Computed values

We ran r²SCAN on N_O near the a-HfO2/a-SiO2 interface (distance to interface 1 = 1.3 Å, in a-HfO2, Hf coordination number 3) (remark: one site in one model; includes a wider rearrangement of the stack; not converged with the cell's size; an unsure charge correction; the same calculation in HSE06 missed its lab check) and found that its defect level (+5/+2) above EV of a-HfO2 is 0.84 eV.

When O_i near the a-HfO2/a-Al2O3 interface (a-HfO2, 3.2 Å from interface 2, neighbours 1 Al + 1 Hf + 1 O at q = +2, 1 Al + 2 Hf at q = -2) is calculated with HSE06 (remark: one site in one model; its depth differs with its charge; this method missed its lab check), the defect level (0/-2) above EV of a-HfO2 is 1.84 eV, the conduction band minimum of amorphous HfO2 minus the (0/-2) charge transition level is 3.71 eV, the defect level (0/-2) above EV of a-Al2O3 is 1.59 eV and the conduction band minimum of amorphous Al2O3 minus the (0/-2) charge transition level is 3.85 eV.